{"compound": "HfN (hafnium nitride)", "space_group": "Fm-3m", "system": "La(Hf) center, rich limits from the elemental reference phases or the onset of spontaneous vacancy formation, neglecting secondary compound phases", "method": "r²SCAN", "remark": "not checked against measurements", "La impurity formation energy in the Hf-rich limit, referenced to bulk La [eV]": 1.61, "La impurity formation energy in the N-rich limit, referenced to bulk La [eV]": 0.72}
{"compound": "interstitial H near the interface of Si3N4 on the polar faces of GaN", "system": "5.0 Å inside the amorphous Si3N4 from interface 1, where it meets the Ga face (0001) of GaN, charge +1 geometry bonded to 1 N, charge -1 geometry bonded to 1 Si", "method": "HSE06", "remark": "one site in one model; its depth differs with its charge", "net spin polarization N↑ − N↓ in charge state +1 [μ_B]": 0.00, "shortest bond length of the H atom, to N, charge state +1 [angstrom]": 1.023, "intrinsic atomic orbital (IAO) partial charge of H in charge state +1 [e]": 0.31}
{"compound": "Si (silicon)", "system": "(Zn(Si) + Na(i)) complex, charge 0, spin 1/2, about Cs symmetry, nucleus: Si with 4 Si at 2.35 to 2.36 Å, 3.75 Å from the atom with the most spin, mean of 2 alike", "method": "PBEsol on HSE06 geometries", "remark": "probably depends on the cell's size", "spin-up minus spin-down electron count in the atom's Voronoi cell [electrons]": 0.029}
{"compound": "gas-phase dissociation CoCp(NCMe) → Co(NCMe) + Cp", "system": "NCMe: acetonitrile", "method": "r2SCAN-D4//ωB97X-D3(BJ)", "remark": "not checked against measurements; a ground state's spin is unsure", "energy required to break the bond at T = 0 K [eV]": 3.99}
{"compound": "reaction of SiH(SiH3)F-SiH3 (a silicon cluster model) with H3O⁺ in water that hydrolyzes the Si–Si bond", "system": "microsolvated by 3 extra waters, 1 mol/L etchant, associative route", "method": "LC-ωPBE-D3(BJ)/SMD//B3LYP-D4", "remark": "this method missed its lab check; no saddle was found, so a constrained structure stands in for it; probably too high, as the hydronium must stay beside the bond", "ΔG‡(TS1) vs. separated reactants (Si–O formation, 25 °C) [kJ/mol]": 74.2}
{"compound": "A-type lanthana", "system": "Ir(La) center, chemical potentials referenced to the elemental phases", "method": "rev-vdW-DF2 with HSE06 band edges", "remark": "not checked against measurements", "formation energy with the Fermi level at midgap [eV]": 8.61, "stable charge state q at midgap EF [e]": -1}
{"compound": "wurtzite AlN co-doped with Ca (4.17% of cation sites) and Sn (4.17% of cation sites)", "system": "fully relaxed, one Al44Ca2Sn2N48 SQS, lowest unconstrained polarization switching pathway found for 48 f.u.", "method": "r2SCAN+rVV10", "transition-state volume per cation [Å3]": 21.99, "c/a ratio at the transition state": 1.612, "calculated bandgap (at the transition state) [eV]": 3.22}
{"compound": "InN(0001) surface with spectator H adatoms away from the reaction site", "system": "reaction OH* + H* → O* + H2(g) (elimination from an adsorbed fragment; the group's H leaves with the other site's H) at two neighbouring top atoms (In-OH and In-H), θ_H = 0.75 ML, cell area 1.30 nm²", "method": "ωB97M-V//r2SCAN+rVV10", "remark": "not checked against measurements; the surface rearranged as it relaxed", "ΔE_rxn (separated products) [eV]": 1.32, "reaction energy to the adsorbed products, before desorption [eV]": 1.17, "product desorption energy [eV]": 0.16}
{"compound": "HfB2 (hafnium diboride)", "space_group": "P6/mmm", "system": "(10-10) surface, AlB2-type, 16.3 Å thick, relaxed p(1×1) cell, d(cut) = 0.91 Å, Hf termination opposite B termination, B side, outermost B", "method": "r²SCAN", "remark": "r2SCAN probably overstates the clean faces' magnetism", "outward displacement from the ideal bulk position [angstrom]": -0.29, "displacement parallel to the surface from the ideal bulk site [angstrom]": 0.00, "Bader charge [e]": -0.77, "shortest B-B interatomic distance [angstrom]": 1.656}
{"compound": "the aqueous cleavage of the Si-N bond of Si(CH3)3-NHSiH3 (a cluster model of SiCN) by OH⁻ with N(CH3)4⁺", "system": "3 further explicit waters, etchant at 1 mol/L, its parts already together, associative path", "method": "LC-ωPBE-D3(BJ)/SMD//B3LYP-D4", "remark": "this method missed its lab check", "free energy of the pre-reaction complex with respect to the isolated reactants at 25 °C [kJ/mol]": 24.8, "ΔG‡(TS1) vs. separated reactants (Si–O formation, 25 °C) [kJ/mol]": 81.4, "Gibbs free energy of the intermediate (adduct) relative to the separated reactants at 25 °C [kJ/mol]": 80.0, "ΔG‡ of the second TS (Si–N scission with H transfer, 25 °C) measured from the separated reactants [kJ/mol]": 97.0, "G_rel of the product complex (25 °C, reference: infinitely separated reactants) [kJ/mol]": -13.0}
{"compound": "melt-quenched amorphous InGaZnO4 (quench rate 3 K/ps)", "system": "O atom (neighbours Ga at 1.96 Å (which has 5 O), In at 2.16 Å (6 O), In at 2.21 Å (6 O), In at 2.26 Å (5 O)), quenched sample no. 6, free of defects, convolved with a 1 eV broadening function, energies calibrated on the observed peak of ZnO", "method": "r2SCAN with half a core hole", "remark": "not checked against measurements; a learned potential made the glass", "cross section at the 1st of 3 maxima in the O K-edge NEXAFS spectrum [Mb]": 1.32, "peak absorption cross section at the oxygen K edge (2nd peak out of 3) [Mb]": 0.94, "oxygen K-edge X-ray absorption cross section at peak 3 of 3 [Mb]": 0.77}
{"compound": "clean Ir(111) single-crystal surface", "system": "ordered monolayer of the alkyne C10H18 (R-C≡CH → RCC* + ½ H2, R = octyl), areal density 5.24 nm⁻², 1-molecule supercell", "method": "optB88-vdW on rev-vdW-DF2 geometries", "remark": "not checked against measurements; a thicker slab probably binds a little more strongly", "SAM formation energy per molecule vs the unfunctionalized surface and gas-phase precursor (negative if exothermic) [eV]": -2.11}
{"compound": "α-cristobalite SiO2(101) with 4.9 ≡Si-OH per nm² (one OH per surface Si bearing it)", "system": "etch step (*O)3SiF + HF(g) + NH3(g) → (*O)2SiF2 + *OH + NH3(g) (HF breaking the Si-O back bond, with NH3 as the proton's relay), 1.63 nm^2 surface supercell", "method": "RPBE//r2SCAN+rVV10", "remark": "not checked against measurements", "reaction energy at infinite separation of both reactants and products [eV]": 0.43, "most favorable ΔEr among the sites examined, with reactants and products both at infinite separation [eV]": -0.07, "energy change from the separated reactants to the products as adsorbed, desorption not included [eV]": 0.28}
{"compound": "amorphous ternary oxide containing indium and zinc in a mole ratio of 1 to 1", "system": "Zn atom (bonded to 4 O; 3.23 Å from the defect) at an O vacancy with one H 2.2 Å away (charge -1; as H on metal; the missing O was bonded to 2 In and 1 Zn; the metals nearest to the vacant site are In at 1.6 Å, In at 1.8 Å, Zn at 2.3 Å, In at 3.2 Å and In at 3.3 Å)", "method": "r²SCAN", "remark": "such values missed their lab check; a learned potential made the glass; the structure isn't a minimum in HSE06; it may ionize in a larger cell; metals trap two of the electrons, and in HSE06 such forms are almost never as stable as charge +1", "⁶⁷Zn quadrupole coupling constant (C_Q) [MHz]": 29.4, "quadrupolar asymmetry": 0.05}
{"compound": "the gas-phase ligand exchange WH3(O)F + BH3 → WH4(O) + BH2F", "method": "r2SCAN-D4//ωB97X-D3(BJ)", "remark": "not checked against measurements", "enthalpy change of the reaction at 298 K [kJ/mol]": 54.2}
{"compound": "interstitial-type O defect near the interface of an orthorhombic Hf0.5Zr0.5O2(100) layer on non-crystalline SiO2", "system": "site in a-SiO2 at 4.4 Å from interface no. 1, coordinated by 2 Si in the 0 state and by 2 Si in the -2 state", "method": "HSE06", "remark": "one site in one model; the defect moves or rebonds away from this site; its depth differs with its charge", "net spin polarization N↑ − N↓ in charge state -2 [μ_B]": 0.00, "shortest bond length of the O atom, to Si, charge state -2 [angstrom]": 1.586, "intrinsic atomic orbital (IAO) partial charge of O in charge state -2 [e]": -0.95}